Simulation summary

clean Ta(110), ordered monolayer of the carboxylic acid C12H22O2 (R-COOH → RCOO* + ½ H2, R = undec-10-enyl)
functional: BEEF-vdW on rev-vdW-DF2 geometries
remark: not checked against measurements; a small difference, which magnifies errors; at one density or more, a carboxylate has bent over, and binds through its carbon too
ΔE per added molecule (3.72 → 4.35 molecules/nm², ΔE < 0 favorable): -3.0 eV
ΔE per added molecule (4.35 → 5.21 molecules/nm², ΔE < 0 favorable): -1.2 eV

alpha-phase Al2O3 with a clean exposed (1-102) plane, ordered monolayer of the carboxylic acid C13H26O2 (R-COOH → RCOO* + H*, R = dodecyl, H* on a surface anion)
functional: optB88-vdW on rev-vdW-DF2 geometries
remark: not checked against measurements; a small difference, which magnifies errors
ΔE per added molecule (2.74 → 4.11 molecules/nm², ΔE < 0 favorable): -4.8 eV

clean NiAl(110), ordered monolayer of the phosphonic acid C7H9O3P (R-PO(OH)2 → RPO3H* + ½ H2, R = benzyl)
functional: r2SCAN+rVV10 on rev-vdW-DF2 geometries
remark: not checked against measurements; a small difference, which magnifies errors
ΔE per added molecule (3.46 → 4.33 molecules/nm², ΔE < 0 favorable): -2.5 eV

bare Re(0001), ordered monolayer of the carboxylic acid C19H38O2 (R-COOH → RCOO* + ½ H2, R = octadecyl)
functional: r2SCAN+rVV10 on rev-vdW-DF2 geometries
remark: not checked against measurements; a small difference, which magnifies errors
ΔE per added molecule (3.81 → 4.36 molecules/nm², ΔE < 0 favorable): -3.0 eV
ΔE per added molecule (4.36 → 5.08 molecules/nm², ΔE < 0 favorable): -2.8 eV

clean rutile SnO2 (110) surface, ordered monolayer of the phosphonic acid C6H6F9O3P (R-PO(OH)2 → RPO3H* + H*, R = 1H,1H,2H,2H-perfluorohexyl, H* on a surface anion)
functional: BEEF-vdW on rev-vdW-DF2 geometries
remark: not checked against measurements; sensitive to the slab's thickness; a small difference, which magnifies errors; at one density or more, a proton has passed between the heads, so the equation gives their average form; at one density or more, protons moved, so the layer isn't quite the equation's product
ΔE per added molecule (2.33 → 3.11 molecules/nm², ΔE < 0 favorable): -1.7 eV

bare θ-TaN(0001), ending in Ta, ordered monolayer of the amine C10H6F17N (R-NH2 → RNH2*, R = 1H,1H,2H,2H-perfluorodecyl)
functional: rev-vdW-DF2
remark: not checked against measurements; the uncoated surface has a lower, rebuilt form; a small difference, which magnifies errors
ΔE per added molecule (2.69 → 3.36 molecules/nm², ΔE < 0 favorable): -2.3 eV
ΔE per added molecule (3.36 → 3.84 molecules/nm², ΔE < 0 favorable): -1.5 eV

bare rutile TiO2(110), ordered monolayer of the thiol C2H6S (R-SH → RS* + H*, R = ethyl, H* on a surface anion)
functional: BEEF-vdW on rev-vdW-DF2 geometries
remark: not checked against measurements; sensitive to the slab's thickness; a small difference, which magnifies errors; at one density or more, protons moved, so the layer isn't quite the equation's product
ΔE per added molecule (2.61 → 3.49 molecules/nm², ΔE < 0 favorable): -0.3 eV

clean Ti(0001), ordered monolayer of the amine C10H6F17N (R-NH2 → RNH2*, R = 1H,1H,2H,2H-perfluorodecyl)
functional: optB88-vdW on rev-vdW-DF2 geometries
remark: not checked against measurements; r2SCAN+rVV10's magnetism here may be an artefact; a small difference, which magnifies errors; at one density or more, without spin, though the layer may be magnetic
ΔE per added molecule (2.25 → 2.69 molecules/nm², ΔE < 0 favorable): -2.9 eV
ΔE per added molecule (2.69 → 3.37 molecules/nm², ΔE < 0 favorable): -2.1 eV